Computed values

Compound; Symmetry; System; Method; Remark; Result
trigonal Ti-Ta-W compound TiTaW; P3m1, No. 156; (11-20) surface plane, 9.0 Å film; EAM (force field); -; E_surf 1.9 J m-2
monoclinic ordered Ta0.25Nb0.75AsSe; C2, No. 5; -; AM05; -; density of states within about 0.4 eV of the Fermi energy 0.630 states/eV per atom
tetragonal Pt-Ni compound Pt5Ni4; I4/mmm, No. 139; -; MEAM (force field); without LO-TO splitting; top zone-centre optical mode 218 cm-1
rhombohedral lithium copper bromide (Li4CuBr5); R3m, No. 160; Se-on-Br substitution (site 3 of 5), 1 in 15; DFT-PBEsol; -; substitution energy 1.0 eV
tetragonal Sr-Mg-In-Sn compound SrMg2InSn; I4mm, No. 107; (100) surface plane, 7.0 Å film; hybrid DFT (HSE06); -; density of states within about 0.2 eV of the Fermi energy 0.376 states/eV per atom
Mg-In-Ga compound Mg4In3Ga2; -; (110)-oriented slab, about 8 Å thick (on the ordered crystal's own axes), with Cd for the outermost In; hybrid DFT (HSE06); doubtful: this k-mesh is coarse for a metal; E_vac − EF 3.8 eV
CuGaAl; P4/nmm; (100) surface, 16.3 Å film; r2SCAN+D3(BJ); -; E_surf 1.5 J m-2
tetragonal Mg-Y-In compound MgY4In3; I4/mmm, No. 139; (100) surface plane, 5.2 Å film; hybrid DFT (HSE06); -; calculated Eg 0.0 eV
tetragonal calcium iridium nickel phosphide (Ca2Ir4NiP3); P-4m2, No. 115; neutral interstitial O atom, 30-atom cell, from the pure elements; DFT (LDA); doubtful: it includes the strain energy of another functional's geometry; E_form -1.9 eV
orthorhombic Si2CGe; Fmm2, No. 42; (100) surface plane, 5.2 Å film; DFT-PBEsol; doubtful: the gap is so narrow that the bands may be crossed or inverted; calculated minimum direct band gap 0.215 eV
tetragonal tantalum tungsten molybdenum silicide (TaW2Mo2Si10); I4/mmm, No. 139; -; SevenNet-0 (machine-learned potential); -; ΔHf -0.5 eV/atom
tetragonal Zr2Hf3CN4; I4/mmm, No. 139; (110) surface plane, 9.1 Å film; DFT-PBEsol; -; E_surf 1.7 J m-2
Sc2RuNi; P4/mmm; (110) surface, 6.7 Å film; hybrid DFT (HSE06); -; calculated Eg 0.0 eV
CrRh7; Fm-3m; neutral Cr vacancy, 32-atom cell, Rh-rich; hybrid DFT (HSE06); doubtful: it includes the strain energy of another functional's geometry; E_form 1.5 eV
ordered WSe0.5Te1.5; -; atomically thin sheet; r2SCAN+rVV10; doubtful; valence band maximum below the vacuum level 4.8 eV
majindeite (Mo3Mg2O8); -; Mn-on-Mo substitution, 1 in 6; PBEsol+SOC; doubtful: a label or description may not fit the structure that was computed; "total magnetization of the cell 1.001 μ_B; maximum atom-resolved spin moment 1.579 μ_B; largest magnitude of the atomic orbital moment μL 0.008 μ_B"
tetragonal vanadium boride (V3B2); P4/mbm, No. 127; La-on-vanadium substitution (12-fold site), 1 in 18; HISS; -; density of states within about 0.4 eV of the Fermi energy 0.251 states/eV per atom
GaNbO4; Pnc2; (010) surface, 9.3 Å film; hybrid DFT (HSE06); -; calculated Eg 4.9 eV
tetragonal silver bismuth fluoride (AgBiF4); P4/mmm, No. 123; (101) surface plane, 13.0 Å film; hybrid DFT (HSE06); -; calculated minimum direct band gap 4.115 eV
ScAuGa; P-6m2; Cd substituting for Ga, 1 in 12; DFT-PBEsol; doubtful; substitution energy 1.0 eV
hexagonal strontium aluminum arsenide (SrAl2As2); P6_3/mmc, No. 194; (11-20) surface plane, 4.0 Å film; hybrid DFT (HSE06); -; valence band maximum below the vacuum level 3.8 eV
RuRh2Co; R-3m; -; DFT-PBEsol; -; average volume per atom 13 Å^3/atom
rhombohedral ordered Mg0.2Cd0.8S0.6Se0.4; R3m, No. 160; (11-20) surface plane, 4.2 Å film; DFT-PBEsol; -; calculated Eg 2.2 eV
monoclinic ordered Rb0.4Na0.6Br; C2/m, No. 12; (010) surface plane, 6.7 Å film; BEEF-vdW; -; calculated minimum direct band gap 2.989 eV